DFT results

With r²SCAN, we obtain for the (100) surface of cubic Laves phase Co2Y a surface energy σ of 1.55 J/m^2. Calculations on the (1-10) surface of NbBi2AgTe2O10 (P-1, triclinic) with r²SCAN (remark: perhaps lowered by a distortion) yield a surface energy σ of 0.38 J/m^2.